| Compound | Space group | Case | Method | Remark | Result |
|---|---|---|---|---|---|
| (101)-oriented MoPt3Cu2 surface | P4/mmm | film 10.7 angstroms in thickness | r2SCAN-L | - | density of states within about 0.2 eV of the Fermi energy 0.682 states/eV per atom |
| Co2WSi3 | P-4m2 | neutral cobalt vacancy, 24-atom supercell, referenced to the pure elements | HSE06 | doubtful: it includes the strain energy of another functional's geometry | E_f 3.63 eV |